RbKLiP (space group P21/m) by LDA -> calculated band gap 0.77 eV
SrNb2O6 (space group P-31m) by vdW-DF3-opt1 (remark: doubtful) -> hole mass (harmonic mean over directions) 3.479 m_e
double perovskite Sr2YTaO6 by r2SCAN -> shortest distance from Sr to its first shell of neighbours 2.519 Å, longest distance from Sr to its first shell of neighbours 2.924 Å
VCoGe2 (space group P4/nmm), -1% biaxial strain in the (001) plane by SevenNet-l3i5 (machine-learned potential) -> volume 13.9 Å³/atom